Simulation summary

formula; symmetry; system; functional; remark; result
Ga2B3N3P2; I-4m2; at 3 GPa; HSE06 hybrid DFT; doubtful; density of states within about 0.2 eV of the Fermi level 0.189 states/eV per atom
KNaPuCl6; #8; -; optB86b-vdW+U; -; largest spin moment on one atom 4.342 μB
CaRh2S6; #162; -; BLYP; doubtful: it includes the strain energy of another functional's geometry; formation energy -0.56 eV per atom
TaPd5Si; #123; -; HSE06 hybrid DFT; -; calculated band gap 0.00 eV
PdCo3GeSi3; #146; -; PET-OMat-S (machine-learned potential); -; "shear modulus (Hill average) 72.04 GPa; Young's modulus (Hill average) 190.9 GPa; elastic constant C11 277.7 GPa; elastic constant C12 133.4 GPa; elastic constant C13 129.2 GPa; elastic constant C33 297.7 GPa"
ThZrTiO6; #8; -; DD-RSH-CAM+SOC; -; calculated band gap 6.37 eV
barium metatitanate (BaTiO3); #38; shear strain of +3% between the [010] and [100] directions; PET-OMat-S (machine-learned potential); -; "energy relative to the unstrained cell 4.018 meV/atom; shear stress 3.177 GPa"
Cu5SnGe; #123; -; DFT (PBEsol); -; formation energy 0.04 eV per atom
Sr2AsBr; R-3m; -; HSE06 hybrid DFT; -; elastic Debye temperature 212.2 K
Sr2BiI; Imma; -; HISS; -; calculated band gap 1.02 eV
Ag2ZnSiO4; #7; (001) biaxial strain, ε = +0.8%; DFT (PBEsol); -; "energy relative to the unstrained cell 0.449 meV/atom; mean in-plane stress, positive in tension 0.861 GPa"
Ti2W2Co2NiPt; Cmmm; -1% biaxial strain in the (001) plane; r2SCAN meta-GGA; -; "lattice constant a 7.267 Å; lattice constant b 7.476 Å; lattice constant c 3.944 Å; density 12.94 g/cm³; mean distance to the nearest neighbour 2.560 Å; shortest distance from Pt to its first shell of neighbours 2.606 Å"